Compound & Space group & System & Functional & Remark & Result \\
\hline
hexagonal NbO4V & P-6m2, No. 187 & neutral Nb_V defect, 24-atom cell, from the pure elements & DFT-LDA & doubtful: it includes the strain energy of another functional's geometry & formation enthalpy -1.4 eV \\
RbGdO2 & R-3m & (11-20) surface, 7.0 Å film & DFT-LDA & - & calculated E_gap 1.8 eV \\
K2AuSb & Cmcm & Ge substituting for Sb, 1 in 8 & r2SCAN meta-GGA & - & lattice constant a 10.40 Å; lattice parameter b 7.874 Å; lattice parameter c 6.581 Å; doped-site bond distance d_avg, averaged over the 2 nearest neighbours 2.485 Å; change in average atomic volume -0.919 % \\
phi-AgIn2 & I4/mcm, No. 140 & Y_Ag defect, 12.5% Y & HSE06 hybrid DFT & - & DOS within ~0.4 eV of E_F 0.357 states/eV per atom \\
hexagonal BaCu2Pt3 & P6/mmm, No. 191 & La_Ba defect, 1 in 6 & PET-OMAD-S (machine-learned potential) & - & substitution energy -1.1 eV \\
monoclinic AuCu6Sn5 & Pm, No. 6 & neutral V_Cu defect (next to 2 Cu and 6 Sn), 24-atom cell & r2SCAN+rVV10+SOC & - & DOS within ~0.4 eV of E_F 0.365 states/eV per atom \\
tetragonal Co8Pt & I4/mmm, No. 139 & neutral V_Co defect (next to 10 Co and 2 Pt), 27-atom cell & HSEsol & doubtful: the cells may be in different spin or electronic states, so their differences needn't come from the stated change & DOS within ~0.4 eV of E_F 0.329 states/eV per atom; spin polarisation in the vicinity of the Fermi level -41.32 %; total spin magnetic moment of the cell 46.22 μ_B; maximum spin magnetic moment on a single atom 2.210 μ_B \\
orthorhombic PbZrO3 (PZO) & Imma, No. 74 & Au_Pb defect, 1 in 8 & r2SCAN+rVV10 & - & substitution energy 4.6 eV \\
tetragonal Ge2Nb2Ta & P4/mbm, No. 127 & - & rev-vdW-DF2 & - & DOS within ~0.2 eV of E_F 0.580 states/eV per atom \\
monoclinic FeIr2(100) surface & C2/m, No. 12 & 4.7 Å film & PBEsol+DMFT & not the ground state & largest lasting magnetic moment of any d shell in the paramagnetic regime 1.692 μ_B; largest instantaneous d-electron local moment 2.347 μ_B; m*/m_band 2.531 \\
orthorhombic AgGaSTe & I2_12_12_1, No. 24 & Bi_Te defect, 1 in 8 & HSE06 hybrid DFT & - & calculated largest eigenvalue gap in the neighborhood of the Fermi level 0.607 eV; calculated E_gap (HOMO-LUMO) 0.000 eV \\
hexagonal CdCuGd(10-10) surface & P-62m, No. 189 & 6.4 Å film & HSE06 hybrid DFT & - & DOS within ~0.2 eV of E_F 0.627 states/eV per atom; spin polarisation in the vicinity of the Fermi level 34.85 %; maximum spin magnetic moment on a single atom 7.464 μ_B \\
monoclinic Al2B3GaN6 & Pm, No. 6 & - & r2SCANh & - & calculated largest eigenvalue gap in the neighborhood of the Fermi level 4.279 eV; calculated E_gap (HOMO-LUMO) 4.279 eV \\
cubic CIn2Y6(111) surface & Fm-3m, No. 225 & 16.8 Å film & DFT (PBEsol) & - & electron work function 3.6 eV \\
Sb4Te3 & R-3m & Cr substituting for Sb (3-fold site), 1 in 16 & DFT (PBEsol) & - & substitution energy 1.5 eV \\
MoRh4Pt4 & I4/mmm & (100) surface, 4.1 Å film & r2SCAN meta-GGA & - & specific surface energy 2.5 J/m^2 \\
SrZrO3 & Pnma & Ag substituting for Sr, 1 in 8 & r2SCAN+D3(BJ)-ATM & - & total spin magnetic moment of the cell 1 μ_B; maximum spin magnetic moment on a single atom 0.342 μ_B \\
orthorhombic C2UW(001) surface & Pnma, No. 62 & 11.0 Å film & PET-OMat-S (machine-learned potential) & - & specific surface energy 2.8 J/m^2 \\
tetragonal Ca2LaRuSr & P4/mmm, No. 123 & - & r2SCAN+SOC & - & DOS within ~0.4 eV of E_F 0.863 states/eV per atom \\
SnHgS2 & P-1 & (100) surface, 3.7 Å film & HISS & - & electron work function 5.9 eV \\
tetragonal Al5CoNi & P4/mmm, No. 123 & - & DFT-LDA & - & DOS within ~0.4 eV of E_F 0.348 states/eV per atom \\
Sc4HfNi5 & P4/mmm & (101) surface, 9.2 Å film & SOGGA & - & DOS within ~0.2 eV of E_F 0.743 states/eV per atom \\
rhombohedral ordered Cd0.25Zn0.75O & R-3m, No. 166 & neutral V_Zn defect (site 1 of 2), 32-atom cell & r2SCAN meta-GGA & - & total spin magnetic moment of the cell 2 μ_B; maximum spin magnetic moment on a single atom 0.170 μ_B \\
O3SrTc & - & slab model of the (110) surface, about 10 Å thick (on the ordered crystal's own axes) & HSE06 hybrid DFT & - & ionization energy 4.4 eV \\
orthorhombic YbBr2 (ytterbium(II) bromide) & Pbcn, No. 60 & La_Yb defect, 1 in 8 & OFR2 & doubtful: a missing or small moment may come from starting with too little spin, or none & substitution energy 2.1 eV \\
tetragonal RuTa8(100) surface & I4/mmm, No. 139 & 9.7 Å film & r2SCAN+SOC & - & electron work function 3.9 eV \\
hR24-tungsten triboride & R-3m, No. 166 & P_B defect, 1 in 24 & DFT (PBEsol) & - & substitution energy 2.5 eV \\
rhombohedral Ca4Pt3 & R-3m, No. 166 & - & OFR2 & - & DOS within ~0.2 eV of E_F 0.359 states/eV per atom \\
tetragonal La4ScY4(001) surface & I4/mmm, No. 139 & 10.1 Å film & r2SCAN meta-GGA & - & specific surface energy 0.9 J/m^2 \\
rhombohedral SbSe2 & R-3m, No. 166 & atomically thin sheet, 4 layers & rVV10 & - & cleavage energy E_cl 0.5 J/m^2 \\
cubic GePtSn & F-43m, No. 216 & - & WC & - & DOS within ~0.4 eV of E_F 0.421 states/eV per atom \\
Pd2Au2Bi & P4/mbm & - & DFT-LDA & doubtful: it includes the strain energy of another functional's geometry & enthalpy of formation -0.1 eV atom⁻¹ \\